Calculated properties

When the decomposition of surface-bound CH3C(O)O to surface-bound CH3CO and oxygen adatom on Cu(111) is calculated with rev-vdW-DF2, the TS C···O distance (bond cleavage) is 2.07 Å, the transition-state imaginary-mode wavenumber with immobile slab atoms, sign dropped is 193 cm-1, the net Bader charge of the adsorbate at the transition state is -1.03 e and the ZPE correction to the forward barrier is -0.08 eV.
We ran rev-vdW-DF2 on the decomposition of surface-bound CCCHO to surface-bound CHCC and oxygen adatom on Rh(211) and found that its TS C···O distance (bond cleavage) is 1.94 Å, its transition-state imaginary-mode wavenumber with immobile slab atoms, sign dropped is 424 cm-1, its net Bader charge of the adsorbate at the transition state is -1.16 e and its ZPE correction to the forward barrier is -0.08 eV.
We ran rev-vdW-DF2 on the decomposition of surface-bound CH2CO to surface-bound CH2C and oxygen adatom on Mo(321) and found that its TS C···O distance (bond cleavage) is 1.70 Å, its transition-state imaginary-mode wavenumber with immobile slab atoms, sign dropped is 464 cm-1, its net Bader charge of the adsorbate at the transition state is -1.67 e and its ZPE correction to the forward barrier is -0.05 eV.
When the conversion of surface-bound CO to surface C and surface O on ruthenium (10-15) already carrying 8.9 CO per square nanometre (surface cell area 1.35 nm²) is calculated with rev-vdW-DF2 (remark: the layer rearranges into a higher form than its reference, and a lower one may exist; the search may have missed a lower arrangement of the layer), the TS C···O distance (bond cleavage) is 2.00 Å, the transition-state imaginary-mode wavenumber with immobile slab atoms, sign dropped is 313 cm-1, the net Bader charge of the adsorbate at the transition state is -1.14 e and the ZPE correction to the forward barrier is -0.04 eV.